When LiSbS2 [P4/mmm] is calculated with PBEsol, the ρ is 4.117 g cm⁻³, the average nearest-neighbor distance is 2.623 angstrom, the unit-cell edge length a is 3.850 angstrom, the cell parameter along the c axis is 5.247 angstrom and the shortest Li–X distance (X any atom) is 2.623 angstrom.
When Cd4S2TeSe [Amm2] is calculated with r2SCAN, the ρ is 5.228 g cm⁻³, the average nearest-neighbor distance is 2.604 angstrom, the unit-cell edge length a is 8.658 angstrom, the lattice parameter b is 8.659 angstrom and the cell parameter along the c axis is 12.21 angstrom.
Experimentally, SiO2 (phase not stated) has a density of 2.6 g/cm³ (not fused silica). We ran PBEsol on SiO2 [Ima2] and found that its ρ is 1.838 g cm⁻³, its average nearest-neighbor distance is 1.626 angstrom and its shortest Si–X distance (X any atom) is 1.620 angstrom.
We ran PBE on ordered HgSe0.5Te0.5 [R-3m] and found that its ρ is 9.457 g cm⁻³, its average nearest-neighbor distance is 2.961 angstrom, its unit-cell edge length a is 4.216 angstrom, its cell parameter along the c axis is 20.79 angstrom and its average Hg-site bond length (6 nearest neighbors) is 2.989 angstrom.
We ran PBEsol on ScCuZr2O6 [I-42m] and found that its ρ is 5.244 g cm⁻³, its average nearest-neighbor distance is 2.138 angstrom, its unit-cell edge length a is 5.449 angstrom, its cell parameter along the c axis is 8.255 angstrom and its average Cu-site bond length (20 nearest neighbors) is 3.079 angstrom.
In the lab, WC (hexagonal, P-6m2) shows a density of 15.72 g/cm³. When WC [P63mc] is calculated with PBE, the ρ is 12.80 g cm⁻³, the average nearest-neighbor distance is 1.987 angstrom, the unit-cell edge length a is 3.126 angstrom, the cell parameter along the c axis is 6.006 angstrom and the average C-site bond length (4 nearest neighbors) is 2.050 angstrom.
When AgMnAsS3 [Cc] is calculated with PBE (remark: not the ground state), the ρ is 4.158 g cm⁻³, the average nearest-neighbor distance is 2.361 angstrom, the unit-cell edge length a is 6.671 angstrom, the lattice parameter b is 11.25 angstrom, the cell parameter along the c axis is 7.743 angstrom and the conventional unit cell angle β is 113.4 °.
We ran r2SCAN on ordered Mg0.5Zn0.5S0.5Se0.5 [P3m1] and found that its ρ is 3.675 g cm⁻³, its average nearest-neighbor distance is 2.417 angstrom, its unit-cell edge length a is 3.999 angstrom, its cell parameter along the c axis is 13.10 angstrom and its average Mg-site bond length (4 nearest neighbors) is 2.483 angstrom.
When ordered In0.8Ga0.2Sb0.6As0.4 [Imm2] is calculated with PBEsol, the ρ is 5.668 g cm⁻³, the average nearest-neighbor distance is 2.628 angstrom, the unit-cell edge length a is 4.439 angstrom, the lattice parameter b is 22.10 angstrom, the cell parameter along the c axis is 6.237 angstrom and the average As-site bond length (4 nearest neighbors) is 2.612 angstrom.
When In2Ga3AlSb6 [P3m1] is calculated with r2SCAN, the ρ is 5.326 g cm⁻³, the average nearest-neighbor distance is 2.694 angstrom, the unit-cell edge length a is 4.429 angstrom, the cell parameter along the c axis is 21.96 angstrom and the average Sb-site bond length (4 nearest neighbors) is 2.724 angstrom.
We ran PBE on NaCuH2Te2 [Pccm] and found that its ρ is 3.752 g cm⁻³, its average nearest-neighbor distance is 2.013 angstrom, its unit-cell edge length a is 6.467 angstrom, its lattice parameter b is 6.680 angstrom, its cell parameter along the c axis is 7.044 angstrom and its average Te-site bond length (first coordination sphere) is 1.711 angstrom.
We ran PBEsol on RbInH4 [I-4m2] and found that its ρ is 3.106 g cm⁻³, its average nearest-neighbor distance is 1.964 angstrom, its unit-cell edge length a is 7.091 angstrom, its cell parameter along the c axis is 4.346 angstrom and its average In-site bond length (4 nearest neighbors) is 1.770 angstrom.